formula	symmetry	system	measured	method	remark	result
Si₂GeN₄	Imma	neutral nitrogen vacancy (V_N) (next to 2 Ge and 2 Si), 28-atom host supercell, chemical potentials taken from the elemental phases	-	PET-OMAD-S (machine-learned potential)	-	formation energy 3.33 eV
baddeleyite (zirconium oxide)	-	(010) face, thickness t = 5.2 Å	-	revPBE	-	ionization potential (IP) 3.80 eV
VRuNb₂O₈	Immm	-	-	DFT (PBEsol)	doubtful	net magnetic moment μ 0.05 μB per atom
aluminium tantalate	C2/m	(001) face, thickness t = 18.4 Å	-	r²SCAN+D3(BJ)-ATM	-	surface formation energy 1.06 J/m2
Mg₂ZrO₄	Imma	neutral oxygen vacancy (V_O) (next to 2 Mg and 2 Zr), 28-atom host supercell, chemical potentials taken from the elemental phases	-	DFT-LDA	doubtful: it includes the strain energy of another functional's geometry	formation energy 7.23 eV
PNbS₄	I4̄	(100) face, thickness t = 5.6 Å	-	DFT (PBEsol)	doubtful: the cells may differ in a second way, such as a distortion that only some of them made, so their differences needn't come from the stated change	calculated band gap 1.34 eV
wurtzite AlN	P63mc	(11-20) surface, 4.7 Å film	bulk AlN (wurtzite, P63mc): band gap = 6.2 eV (298 K)	r²SCAN+D4	-	calculated smallest direct gap 2.601 eV
ReSSe	R3m	atomically thin sheet, N = 2 layers	-	DFT-LDA	doubtful	electron work function 4.44 eV
NbMoS₄	P6̄m2	-	-	DFT (PBEsol)	doubtful	electronic DOS in a window of about ±0.4 eV centered on the Fermi energy 0.362 states/eV per atom
ZrGaH3	Cmcm	(001) surface, 8.2 Å film	-	DFT-LDA	-	electron work function 4.61 eV
ZrSnN₂Cl₂	C2/m	-	-	HSE06@PBE	-	calculated smallest direct gap 2.834 eV
ordered Ga₀.₅In₀.₅P	C2/m	-	-	DFT (PBE)	-	electronic DOS in a window of about ±0.4 eV centered on the Fermi energy 0.466 states/eV per atom
bcc antimony	-	-	Sb (trigonal, R-3m): density = 6.62 g/cm³ (293 K)	DFT (PBEsol)	-	length of lattice vector a 3.736 Å; crystal density 7.756 g/cc; mean nearest-neighbour distance 3.235 Å; average bond length from Sb to its 8 closest atoms 3.235 Å
InGaAlAs₃	P3m1	-	-	DFT (PBE)	doubtful	elastic stiffness c44 28.84 GPa; Poisson's ratio (Voigt–Reuss–Hill average) 0.269; Vickers hardness (empirical model) 4.666 GPa; longitudinal sound speed in the polycrystalline material 4.550 km/s; transverse acoustic velocity v_T in polycrystalline form 2.559 km/s; Debye temperature from elastic constants 287.7 K
AlB2-type tantalum diboride	-	neutral boron vacancy (V_B), 24-atom supercell, Ta-rich conditions	-	DFT (PBEsol)	-	formation energy -1.19 eV
TlGaSSe	P3m1	atomically thin sheet, number of layers: 1	-	PBEsol+D3	doubtful	ionization potential (IP) 5.09 eV
PtSTe	P3m1	(112̄0) face, thickness t = 9.6 Å	-	r2SCAN meta-GGA	doubtful: it includes the strain energy of another functional's geometry	surface formation energy 0.89 J/m2
ordered PtGe₀.₅Si₀.₅	Pmn2₁	gallium substituting for germanium (Ga_Ge), Ga doping level: 12.5%	-	r2SCAN meta-GGA	-	electronic DOS in a window of about ±0.4 eV centered on the Fermi energy 0.237 states/eV per atom
ordered GaAs₀.₅Sb₀.₅	P3m1	neutral native gallium interstitial (Gaᵢ), 36-atom host supercell, chemical potentials taken from the elemental phases	-	r2SCAN meta-GGA	-	formation energy 2.01 eV
niobium diantimonide	C2/m	(010) face, thickness t = 5.4 Å	-	r2SCAN meta-GGA	-	electron work function 4.44 eV
Li₆SbBi	R3̄m	-0.5% biaxial strain in the (0001) plane ({111} of the parent cubic lattice)	-	DFT (PBEsol)	-	length of lattice vector a 4.621 Å; lattice parameter c 22.75 Å
thallium(I) arsenate	P6₃	tin substituting for arsenic (Sn_As), site fraction 1/4	-	DFT (PBE)	-	energy of substitution 1.85 eV
ordered In₀.₅Al₀.₅N	P3m1	(112̄0) face, thickness t = 9.9 Å	-	DFT (PBEsol)	-	surface formation energy 1.48 J/m2
Co₃Ag	Pmmn	(100) face, thickness t = 4.1 Å	-	DFT (PBEsol)	-	net magnetic moment μ 1.37 μB per atom